Calculations on LaIn3 (Pm-3m) with r2SCAN meta-GGA yield a density of states N(E) averaged over approximately EF ± 0.2 eV of 0.500 states/eV per atom. Calculations on RhO2 (P42/mnm) with vdW-DF-C09 yield a density of states N(E) averaged over approximately EF ± 0.2 eV of 0.615 states/eV per atom.